Zr12TaIn3 [P4/mmm]
functional: r²SCAN
ε′(633 nm): -4.2
ε$_{2}$ at 633 nm: 22